Calculated properties

crystal	symmetry	case	functional	remark	result
clean (2×1)-reconstructed Si0.5Ge0.5(001)	-	reaction SiH2Cl2(g) → SiHCl2* + H* (dissociative adsorption) at the two atoms of one dimer (bare Si and bare Si), slab model with a 2.46 nm² lateral cell	transition-state theory on HSE06-D3(BJ)//r²SCAN+rVV10	r2SCAN+rVV10 missed its lab check on barriers; one random arrangement of the alloy	lg(k/s⁻¹), adsorbed state → TS, at 800 °C 11.1; lg(k/s⁻¹), adsorbed state → TS, at 1000 °C 11.2
gas-phase dissociative ionization e⁻ + AlMeCl → AlCl⁺ + CH3 + 2 e⁻	-	-	ωB97M-V//ωB97X-D3(BJ)	not checked against measurements	thermodynamic threshold (T = 0 K) 10.61 eV
a-InZnO (In:Zn = 5:1)	-	In atom (bonded to 6 O; to 5 O without the defect; 2.92 Å from the defect) at interstitial H (charge -1; as a hydroxyl; nearest metals Zn at 2.5 Å, In at 2.6 Å, In at 2.8 Å, In at 2.9 Å and In at 2.9 Å)	LAK on r²SCAN geometries	such values missed their lab check, which had only other elements; a learned potential made the glass; it may ionize in a larger cell; metals trap two of the electrons, and in HSE06 such forms are almost never as stable as charge +1; includes a lasting rearrangement of the glass	quadrupole coupling constant C_Q of ¹¹⁵In -196 MHz
monoclinic HfO2	P21/c	C on O's site next to Nb on Hf's site, charge -1, at a 4-fold site of O, C1 symmetry	r²SCAN	-	bond length r(C–Nb) in the defect centre 1.917 Å; total spin magnetic moment 0 μB
charge-compensated Ca-doped tetragonal HfO2 (P42/nmc) with Ca on 6.25% of cation sites and vacancies on 3.12% of O sites	-	relaxed lattice parameters and positions (zero stress), one Hf30Ca2O62 SQS, no configurational averaging	r²SCAN	not checked against measurements; the tetragonal cell is distorted, and is tetragonal only on average	average high-frequency dielectric constant ε_∞ 4.60
Ir/Ni(111) (single adatom)	-	-	r²SCAN+rVV10	this method missed its lab check on metal adatoms	adatom adsorption energy E_ads (gas-phase atom as zero, negative if bound) -5.216 eV
bare Si(100), with buckled dimers (p(2×2))	-	one impact of a neutral 25 eV Ar atom, incident along the normal, aimed at a point 0.1 Å from the middle of the widest gap between the top atoms, on a line that passes 2.00 Å from Si 1.4 Å below the top and 0.10 Å from Si 2.7 Å below the top, slab at 0 K, at the moment of the greatest force on the projectile	r²SCAN molecular dynamics	one trajectory, not a mean	net force on the projectile 27.0 eV/Å; distance between the projectile and the nearest Si atom 1.60 Å; kinetic energy of the projectile 7.10 eV
In-doped Rh(100) (one substitutional dopant, site 3.7 Å below the surface)	-	-	r²SCAN+rVV10 on rescaled rev-vdW-DF2 geometries	the same calculation in rev-vdW-DF2 missed its lab check on pure metals	energy change on replacing one rhodium atom with indium drawn from gaseous InH3 less 3/2 H2, the removed atom going to solid rhodium -2.39 eV
single gas-phase pair of neutral F and As atoms	-	lowest electronic state found, unrestricted calculation	scalar-relativistic r²SCAN	-	mean-square total spin ⟨S²⟩ at a distance of 0.15 Å 0.00; mean-square total spin ⟨S²⟩ at a distance of 0.2 Å 0.00; mean-square total spin ⟨S²⟩ at a distance of 0.25 Å 2.01; mean-square total spin ⟨S²⟩ at a distance of 0.3 Å 2.01; mean-square total spin ⟨S²⟩ at a distance of 0.35 Å 2.00; mean-square total spin ⟨S²⟩ at a distance of 0.4 Å 2.00
CH3CNHCH2* → CH3CNHCH* + H* on Ru(0001)	-	-	rev-vdW-DF2	this method missed its lab check	E_TS − E_IS, with the adsorbed reactant as initial state 0.41 eV
the gas-phase dissociation GaMe2(AsH3) → GaMe(AsH3) + CH3	-	-	CCSD(T)//ωB97X-D3(BJ)	not checked against measurements	bond strength (BDE, 0 K) 1.49 eV
oxygen vacancy with incorporated hydrogen near the interface between amorphous HfO2 and the amorphous InGa3Zn2O8 beneath it	-	2.0 Å into the a-HfO2 from interface 1	HSE	one site in one model; shallow levels aren't counted; the passivant doesn't stay bonded at the defect; includes a wider rearrangement of the stack	stable charge state q for any E_F in the a-InGa3Zn2O8 gap 3 e
manganese impurity at the CSL Σ3 (112)[1-10] symmetric tilt boundary in face-centred cubic copper	-	solute coverage of one atom per 0.63 nm²	RPBE	only its sign in r2SCAN was checked against measurements	change in ideal work of separation per segregant atom, Rice-Wang thermodynamic model, segregant at its most favourable site on either fracture surface (negative if embrittling) 0.15 eV
near-interface O vacancy with incorporated F in the HfO2/Si(001) stack	-	0.3 Å into the amorphous HfO2 from interface 1, the upper (001) face of Si against HfO2	HSE	one site in one model; the defect moves or rebonds away from this site; a nearby site is lower; not checked against measurements	binding energy (positive if bound) relative to interstitial F 6.0 Å into the amorphous HfO2 (Fermi level at the VBM of Si) 2.17 eV; binding energy (positive if bound) relative to interstitial F 6.0 Å into the amorphous HfO2 (Fermi level at mid-gap of Si) 1.05 eV; binding energy (positive if bound) relative to interstitial F 6.0 Å into the amorphous HfO2 (Fermi level at the CBM of Si) -0.08 eV
gas-phase ligand exchange Ru(C2H5)Cp(CO)2 + AlI3 → RuCpI(CO)2 + Al(C2H5)I2	-	-	PW6B95-D3(BJ)//ωB97X-D3(BJ)	not checked against measurements	Δ‡H at 298 K (singlet PES, referenced to separated reactants) 7.9 kJ/mol
the aqueous conversion of [VO2(H3PO4)(H2O)3]⁺ (distorted octahedral, singlet, ligand bound by 1 phosphoryl O, protonated at phosphoryl O ×3) to [VO(H2PO4)(OH)(H2O)3]⁺ (octahedral, singlet, ligand bound by 1 phosphoryl O, protonated at phosphoryl O ×2)	-	balanced by liquid water; ligand, in any protonation state: phosphate	r²SCAN-D4/SMD//B3LYP-D4 with no outer waters	not checked against measurements	standard Gibbs free energy change at 25 °C -0.2 kJ/mol